Calculated properties

HSE06 hybrid DFT predicts that the H interstitial near the SiO$_{2}$/Si(001) interface (model 3) (1.3 Å into the amorphous SiO2 from interface 1, bonded to 1 Si at charge +1, bonded to 1 Si at charge -1) (remark: one site in one model; one charge is only metastable; its rebonding leaves an atom further out short of a bond; this method missed its lab check) has a transition level above valence band of Si (+1/-1) of 1.29 eV, a transition level below conduction band of Si (+1/-1) of -0.17 eV, a transition level above valence band of amorphous SiO2 (+1/-1) of 4.80 eV and a transition level below conduction band of amorphous SiO2 (+1/-1) of 2.67 eV.